Formula, Space group, measured, Theory, Bulk modulus B [GPa]
Al4SbAs3, #215, -, GGA-PBEsol, 67
In3P2As, #44, -, PET-OMat-S (machine-learned potential), 54
Cs3RbCl4, #229, -, GGA-PBEsol, 19
Cd2In2AlGaO8, #160, -, MACE-MPA-0 (machine-learned potential), 140
fcc platinum, -, bulk modulus 279 GPa, r²SCAN, 273
HfSc5FeSb2, #38, -, MACE-MPA-0 (machine-learned potential), 77
In2Te5 (diindium pentatelluride), #87, -, MACE-MPA-0 (machine-learned potential), 13
NaLi3H8O4Cl4, #12, -, GGA-PBE, 24
AgPt, P4/mmm, -, GGA-PBE, 146
GeBiSbTe4, #160, -, LDA, 43
ScInN2, #59, -, PET-MAD-S 1.6 (machine-learned potential), 192
MgZnF4, #65, -, GGA-PBE, 96
Al4AsP3, P-43m, -, PET-OMAD-S+D3(BJ) (machine-learned potential), 83
rock-salt AlAs, Fm-3m, "AlAs (zincblende, F-43m): bulk modulus 74 GPa", GGA-PBE, 81
CuPt-type InAlP2, -, -, GGA-PBE, 70
BiRuO3, #161, -, GGA-PBEsol, 201
BiSb3Se2Te4, #6, -, SevenNet-0 (machine-learned potential), 21
Zr3Ge3N8, #166, -, PET-MAD-S 1.6 (machine-learned potential), 211
TiNb2N3, #63, -, GGA-PBEsol, 325
AlGa2B3N3P3, #157, -, MACE-MPA-0 (machine-learned potential), 111
K4PtNi, #166, -, PET-OMat-S (machine-learned potential), 11
LiGaSeS, #8, -, PBE+D3, 42
Cd3Mg2ZnTe6, #157, -, GGA-PBEsol, 40
SnGe3F8, C2, -, GGA-PBE, 7